Calculated properties

Q: What does PBEsol ΔSCF on r2SCAN+rVV10 geometries give for a surface Al atom (bonded to 6 Al, and to O of the adsorbate; 0.3 Å above the adsorbate-free surface's top heavy atom) beside the adsorbed product of the step Cu(acac)2 → Cu(acac)* + acac* on Al(111) (clean surface) (coverage 0.91 per nm²) (remark: its lab check passed, but had no case like this; the product may have lower forms)?
A: The Al 2p3/2 binding energy (referenced to the Fermi level, calibrated to one measured line) is 73.24 eV and the ΔBE(Al 2p3/2) vs. the substrate peak is 0.59 eV.